DFT results

Within r²SCAN, an O atom (bonded to 1 In, 2 Ga and 1 Zn; 3.71 Å from the defect) at interstitial H (charge -1; as a hydroxyl; nearest metals In at 2.6 Å, In at 2.7 Å, In at 2.9 Å, Ga at 3.1 Å and In at 3.3 Å) in low-density amorphous structure of InGaZnO4 at 5.53 grams per cubic centimetre (remark: not checked against measurements; a learned potential made the glass; metals trap two of the electrons, and in HSE06 such forms are almost never as stable as charge +1; without the cell's charged background, about 0.2 eV higher per unit of positive charge; with the core hole its sign may differ) is found to have an initial-state ΔBE(O 1s) vs. the O mean in the defect-free film of 0.31 eV and an O 1s BE shift (initial state only, same atom, defective minus pristine) of -0.04 eV.